crystal; symmetry; theory; ρ [g/cm³]; average nearest-neighbour interatomic distance [Å]; lattice parameter along the a axis [Å]; unit-cell edge length c [Å]; average Nb-site bond length (14 nearest neighbors) [Å]
Nb2 Rh3; I4/mmm; DFT (PBEsol); 10.68; 2.648; 3.284; 14.26; 2.909